## tetragonal Ca$_2$NiN$_2$ (101) surface (I4/mmm), Ca-terminated, with N beneath
r²SCAN results
outer atoms move out from slab middle (Ca): -0.23 Å

## monoclinic RhSbP (001) surface (P2$_1$/c), Sb-terminated, with P beneath
r²SCAN results
surface energy: 1.2 J/m2